DFT results

Calculations on Co2SnAs [P21/c, monoclinic] with r2SCAN+rVV10 yield an E_form of -0.11 eV per atom. With DFT-r2SCAN, we obtain for Zr2Ti2N3 [C2/m, monoclinic] an E_form of -1.77 eV per atom. Calculations on Th(SeO3)2 [P21/c, monoclinic] with DFT-r2SCAN yield an E_form of -1.97 eV per atom. With DFT-r2SCAN, we obtain for SnGe2O6 [Ibam, orthorhombic] an E_form of -1.64 eV per atom.